First-principles data

At the PET-OMat-S (machine-learned potential) level, a Zn-for-Li substitution (Zn<sub>Li</sub>) in rhombohedral LiSbF<sub>6</sub> (space group R-3) (1 in 4) shows an energy of substitution of 2.44 eV.